First-principles data

With r2SCAN, we obtain for the recoil ejection of H from the surface of H-terminated Si(100)-(2×1) (one H per dimer atom) after addition of 2.5 HCl per nm² (primary knock-on atom H, 0.32 Å deeper than the outermost atom, 1 H–Si bond to the slab, directed along the normal toward vacuum, 1.18 nm² cell, 0 K) (remark: this method missed its lab check on differences between elements' cohesive energies) an E$_{removal}$ (neutral H to infinite separation, unrelaxed) of 3.72 eV.